Calculated properties

compound; symmetry; system; functional; WF [eV]
Cu3Ni (11-20); R-3m; 7.4 Å slab; LDA; 4.76